Au$_{5}$SiSb (#123), neutral vacant Sb site (Va$_{\mathrm{Sb}}$), 28-atom simulation cell | r²SCAN | average outward movement of the atoms coordinating the defect site -0.120 Å | displacement d$_{max}$ of the most displaced host atom 0.244 Å
Ni2Cu5Al (Pbam), neutral Cu vacancy (site 3 of 3), 32-atom cell | r²SCAN | average outward movement of the atoms coordinating the defect site -0.027 Å | displacement d$_{max}$ of the most displaced host atom 0.098 Å